ordered Mg<sub>0.4</sub>Cd<sub>0.2</sub>Zn<sub>0.4</sub>S (#8) was studied in DFT (r2SCAN), where its magnetization M equals 0.00 Bohr magnetons per atom. Ge<sub>17</sub>N<sub>18</sub>VZr<sub>36</sub> (#187) was studied in DFT (r2SCAN) (remark: the magnetic order is undecided), where its magnetization M equals 0.04 Bohr magnetons per atom. Within B3LYP, O<sub>32</sub>TaV<sub>7</sub>Y<sub>8</sub> (#82) is found to have a magnetization M of 0.00 Bohr magnetons per atom. Within HSEsol, K<sub>3</sub>O<sub>8</sub>SnTl<sub>3</sub> (#166) is found to have a magnetization M of 0.00 Bohr magnetons per atom. Within hybrid DFT (HSE06), rutile titania is found to have a magnetization M of 0.00 Bohr magnetons per atom. Ni2Ge (Pnma) was studied in DFT-LDA, where its magnetization M equals 0.00 Bohr magnetons per atom. Within r2SCAN+rVV10, Ca<sub>8</sub>Y (#139) is found to have a magnetization M of 0.00 Bohr magnetons per atom. Within r2SCAN+rVV10, Pb<sub>23</sub>Sn<sub>8</sub>Te<sub>32</sub>V (#8) (remark: the magnetic order is undecided) is found to have a magnetization M of 0.05 Bohr magnetons per atom. Within r2SCANh, ordered MgGa<sub>2</sub>SiAs<sub>3.875</sub>P<sub>0.125</sub> (#8) is found to have a magnetization M of 0.00 Bohr magnetons per atom. CuNi9O10 (P-1) was studied in DFT (r2SCAN), where its magnetization M equals 0.05 Bohr magnetons per atom. CuGeAsTe (R3m) was studied in DFT (r2SCAN), where its magnetization M equals 0.00 Bohr magnetons per atom. Ta2SeS2 (P21/m) was studied in DFT (r2SCAN), where its magnetization M equals 0.00 Bohr magnetons per atom.